Simulation summary

With HSE06 on r2SCAN+rVV10 geometries, we obtain for a parallel bilayer of MgCl2 in AbC BcA stacking (sites lettered from the bottom, anions in capitals) (remark: not checked against measurements; the conduction edge is a shallow state that may depend on the vacuum's width) a theoretical Eg of 7.4 eV.

Calculations on one impact of a neutral 15 eV Ar atom on amorphous SiO2 with 4.1 Si-CH3 per nm² (incident along the normal, on a line that passes 0.98 Å from H 1.2 Å above the top and 1.54 Å from H 1.4 Å above the top, slab at 0 K, at the moment of the greatest force on the projectile) with r2SCAN+rVV10 on r2SCAN geometries (remark: not checked against measurements; one trajectory, not a mean; a learned potential made the glass) yield a system potential energy measured from that of the unperturbed target and the free projectile of 5.32 eV.

With DLPNO-CCSD(T)/CBS//B3LYP-D4 plus ωB97M-V/SMD solvation, we obtain for the aqueous Ge(OH)3-F + HF reaction (Ge-F cleavage) (3 further explicit waters, etchant at 1 mol/L, associative path) (remark: this method missed its lab check) a ΔGRC relative to isolated reactants (T = 25 °C) of 19.6 kJ/mol, a G_rel of the Ge–F bond-forming, H-transfer transition state TS1 (25 °C, zero at separated reactants) of 36.1 kJ/mol, a ΔG of the adduct intermediate with respect to the separate reactants at 25 °C of 18.1 kJ/mol, a Gibbs free energy of TS2 (Ge–F bond cleavage with H transfer) relative to the separated reactants at 25 °C of 34.8 kJ/mol and a relative Gibbs energy of the post-reaction complex (25 °C, separated reactants as zero) of 19.6 kJ/mol.

With r2SCAN with half a core hole, we obtain for an O atom (neighbours Ga at 1.89 Å (which has 4 O), Ga at 1.93 Å (4 O), Ga at 2.07 Å (4 O); 3.15 Å from the defect) at an O vacancy (charge +2; the missing O was bonded to 2 Ga and 2 Zn; nearest metals Ga at 2.2 Å, Ga at 2.4 Å, Zn at 2.5 Å, Zn at 2.8 Å and Ga at 3.4 Å) in amorphous Ga-Zn oxide (Ga:Zn = 5:1) (1 eV broadening, energy scale calibrated to ZnO's measured peak) (remark: such values missed their lab check; a learned potential made the glass) an O K-edge XANES onset energy at σ = 0.25 Mb of 532.39 eV, a center of gravity of the O K-edge absorption from 528 to 548 eV of 538.61 eV, a photon energy of the 1st of 2 absorption maxima at the oxygen K edge of 534.8 eV and a photon energy of O K-edge absorption peak 2 of 2 of 538.7 eV.

Calculations on the reaction CH3C(O)CHC(CH2)O* + O* → CH2C(O)CHC(CH2)O* + OH* on Ir(100) with r2SCAN+rVV10//rev-vdW-DF2 (remark: not checked against measurements) yield a reaction energy with each species adsorbed separately of -0.64 eV.

With r2SCAN+rVV10, we obtain for a shorted capacitor of polar (Pca21) ZrO2 (001) on Ti-ended TiN(111) and under Mo(110) (8 cation planes thick, rock-salt TiN and bcc Mo strained to fit the film, abrupt single-domain model, polarization counted from cubic fluorite, polarized away from the top interface, planes counted from the interface that the polarization points away from) (remark: not checked against measurements) a LDOS at EF (cation plane 1) of 0.10 per eV per cation, a LDOS at EF (cation plane 2) of 0.0077 per eV per cation, a LDOS at EF (cation plane 3) of 0.00051 per eV per cation, a LDOS at EF (cation plane 4) of 0.00021 per eV per cation, a LDOS at EF (cation plane 5) of 0.0011 per eV per cation and a LDOS at EF (cation plane 6) of 0.016 per eV per cation.

With PBE0-D3(BJ)//ωB97X-D3(BJ), we obtain for the gas-phase conversion of Ta(NH2)2Br3 to Ta(NH2)3Br2 via protonolysis by NH3 with release of HBr (remark: the same calculation in ωB97M-V missed its lab check on transition metals' reaction enthalpies) an enthalpy of reaction at 298 K of 54.5 kJ/mol.

Calculations on the gas-phase reaction LaCp2(OiPr) → LaCp2 + OiPr with a collision-limit estimate on ωB97M(2)//PBE0-D3(BJ) (remark: not checked against measurements) yield a log10 of the upper limit to the high-pressure-limit rate constant (s⁻¹) at 200 °C of -33.8, a log10 of the upper limit to the high-pressure-limit rate constant (s⁻¹) at 300 °C of -24.5 and a log10 of the upper limit to the high-pressure-limit rate constant (s⁻¹) at 400 °C of -18.0.